Crystal & Space group & System & Method & Remark & Result \\
\hline
(0001) face of bare ruthenium & - & ordered monolayer of the phosphonic acid C12H27O3P (R-PO(OH)2 → RPO3* + H2, R = dodecyl) & r²SCAN+rVV10 on rev-vdW-DF2 geometries & this kind of calculation missed its lab check & molecular areal density of lowest energy per molecule (candidates 3.17, 3.97 and 4.54) 4.54 molecules/nm² \\
gaseous CHF2Cl & - & name: chlorodifluoromethane & ωB97X-D3(BJ) & - & ZPVE 0.644 eV; harmonic frequency of the softest vibrational mode 369 cm^-1; highest normal-mode frequency (harmonic) 3158 cm^-1 \\
orthorhombic titanium monosilicide (TiSi) & Pnma, #62 & randomly distributed O interstitials, 6.2 per 100 lattice sites & DFT (PBEsol) & - & density of states at the Fermi level 0.39 states/(eV atom) \\
dissociation of GeH$_2$F into GeH$_2$ and F in the gas phase & - & - & CCSD(T)//ωB97X-D3(BJ) & not checked against measurements & BDE(0 K) 4.20 eV \\